{"compound": "RhSi", "space_group": "Pnma", "system": "free-standing 0.79 nm diameter [100] nanowire, 20 atoms per repeat, as Rh10Si10, 300 K, current along the wire", "method": "RPBE on rescaled r2SCAN geometries", "remark": "not checked against measurements; partly reconstructed from the ideal cut", "ballistic conductance at E − EF = -0.2 eV [G₀]": 1.61, "ballistic conductance at E − EF = -0.1 eV [G₀]": 1.86, "ballistic conductance at E − EF = +0.1 eV [G₀]": 1.47, "ballistic conductance at E − EF = +0.2 eV [G₀]": 1.92}
{"compound": "Pt-Al compound Pt2Al3", "space_group": "#164", "system": "free-standing [2-1-10] nanowire (d = 0.58 nm), 7 atoms per repeat, as Al4Pt3, 300 K, current along the wire", "method": "PBEsol + non-self-consistent spin-orbit coupling on rescaled r2SCAN geometries", "remark": "not checked against measurements; functionals differ widely on its moments", "ballistic conductance at E − EF = -0.2 eV [G₀]": 2.43, "ballistic conductance at E − EF = -0.1 eV [G₀]": 3.42, "ballistic conductance at E − EF = +0.1 eV [G₀]": 3.53, "ballistic conductance at E − EF = +0.2 eV [G₀]": 3.96}
{"compound": "Ru-Al compound Ru2Al3", "space_group": "#139", "system": "free-standing [110] nanowire (d = 1.21 nm), 37 atoms per repeat, as Al22Ru15, 300 K, current along the wire", "method": "PBEsol on rescaled r2SCAN geometries", "remark": "not checked against measurements; functionals differ widely on its moments", "ballistic conductance Gb [G₀]": 5.23, "Sharvin conductance per unit area [×10¹⁵ S/m²]": 0.353, "conductance per unit cross section relative to bulk in the ballistic limit": 0.682, "electrical conductivity normalized to the bulk value for the same constant relaxation time": 0.292, "relative contribution of the majority spin channel to the total ballistic conductance [%]": 51}
{"compound": "ZrN (zirconium nitride)", "space_group": "#225", "system": "free-standing [100] nanowire (d = 1.03 nm), 32 atoms per repeat, as Zr16N16, 300 K, current along the wire", "method": "PBEsol + non-self-consistent spin-orbit coupling on rescaled r2SCAN geometries", "remark": "not checked against measurements", "ballistic conductance at E − EF = -0.2 eV [G₀]": 8.53, "ballistic conductance at E − EF = -0.1 eV [G₀]": 9.66, "ballistic conductance at E − EF = +0.1 eV [G₀]": 10.3, "ballistic conductance at E − EF = +0.2 eV [G₀]": 11.1}